Simulation summary

BaMg3TiN4 (Cm)
functional: r2SCAN
effective mass of holes normal to the (100) plane: 1.1 mₑ
hole effective mass along [010]: 2.0 mₑ
hole effective mass along [001]: 3.5 mₑ

Pb2PoS (R-3m)
functional: r2SCAN+rVV10
principal component of the electric field gradient at the lead site: -1.28 ×10²¹ V/m²
quadrupole asymmetry parameter for lead: 0.00
principal component of the electric field gradient at the polonium site: 19.5 ×10²¹ V/m²
quadrupole asymmetry parameter for polonium: 0.00
principal component of the electric field gradient at the sulfur site: -2.70 ×10²¹ V/m²
quadrupole asymmetry parameter for sulfur: 0.00

MnNiN2 (I-42d)
functional: r2SCAN
bulk modulus: 179 GPa

NpNiRbS4 (P2_1/m)
functional: r2SCAN
magnetic moment per atom: 0.0 μB per atom